DFT results

Crystal, Case, Method, Remark, Quadrupole coupling eQVzz/h of ²⁷Al [MHz], Net spin on the atom (in its Voronoi cell) [electrons]
corundum (Al2O3), "Ge replacing Al paired with Mg replacing Al, charge -1, spin 1/2, about C3 symmetry, nucleus: Al with 6 O at 1.83 to 1.99 Å, 2.83 Å from the atom with the most spin, mean of 3 alike", PBEsol on HSE06 geometries, this charge is never the stable one, 2.91, 0.000
2H-AlN, "Ge replacing Al paired with Si replacing Al, charge -1, spin 1/2, about Cs symmetry, nucleus: Al with 4 N at 1.87 to 1.90 Å, 5.12 Å from the atom with the most spin, mean of 2 alike", DD-PBE0 on HSE06 geometries, this charge is never the stable one, 2.13, 0.006